| crystal | case | functional | remark | result |
|---|---|---|---|---|
| clean monoclinic HfO2(001) slab | surface Hf atom (bonded to 5 O; 0.9 Å below the surface's top heavy atom; one of 4 alike) | PBEsol ΔSCF on r2SCAN+rVV10 geometries | its lab check passed, but had no case like this; the surface is metastable, as it has a lower form; less sure for a transition metal in a compound | core-level Hf 4f7/2 binding-energy shift (relative to the substrate's own line) 0.06 eV |
| aqueous conversion of [Ru(C6H6NO6)(H2O)2] (octahedral, doublet, ligand bound by 1 amine N and 3 carboxyl O) to [Ru(C6H7NO6)(OH)(H2O)2] (octahedral, doublet, ligand bound by 1 amine N and 2 carboxyl O, protonated at carboxyl O) | balanced by liquid water; ligand, in any protonation state: nitrilotriacetate | r2SCAN-D4/SMD//B3LYP-D4 with no outer waters | not checked against measurements | standard Gibbs energy change at 25 °C 20.2 kJ/mol |